DFT results

| Formula | Symmetry | Case | Theory | Remark | A_iso(²⁹Si) [MHz] | Anisotropic HF interaction constant b for ²⁹Si (defined by A∥ = a + 2b) [MHz] |
|---|---|---|---|---|---|---|
| diamond cubic Si | Fd-3m | B on Si's site next to S on Si's site, charge 0, spin 1/2, about C3v symmetry, nucleus: Si with 4 Si at 2.35 to 2.36 Å, 3.41 Å from the atom with the most spin, mean of 3 alike | PBEsol on HSE06 geometries | probably depends on the cell's size; the isotropic part lacks core polarization | -23.0 | -1.36 |
| beta-silicon nitride | P6₃/m | O-vacancy pair (ON–VN), charge -1, spin 1/2, on the N site with 3 Si at a mean 1.73 Å and the N site with 3 Si at a mean 1.74 Å, about Cs symmetry, nucleus: Si with 3 N at 1.73 to 1.78 Å and 1 Si at 2.33 Å, 2.33 Å from the atom with the most spin, mean of 2 alike | DD-PBE0 on HSE06 geometries | the isotropic part lacks core polarization | 34.4 | -2.94 |
| 4H-silicon carbide | P6₃mc | Cl-vacancy pair (ClC–VSi), 4H polytype, charge +1, spin 1, on the hexagonal site of Si and the quasi-cubic site of C, about Cs symmetry, nucleus: Si with 4 C at 1.83 to 1.91 Å, 3.18 Å from the atom with the most spin, mean of 2 alike | r2SCAN on HSE06 geometries | the isotropic part lacks core polarization | 9.58 | -0.22 |
| low quartz (silica) | - | C-Mg pair (CSi–MgSi), charge -1, spin 1/2, about C1 symmetry, nucleus: Si with 4 O at 1.56 to 1.65 Å, 4.66 Å from the atom with the most spin | r2SCAN on HSE06 geometries | the isotropic part lacks core polarization | -1.76 | -0.36 |